Calculated properties

At the MACE-MPA-0 (machine-learned potential) level, HfTiVMoO$_{8}$ in P2 shows a maximum phonon frequency at Γ (simulation cell) of 701.0 cm^-1.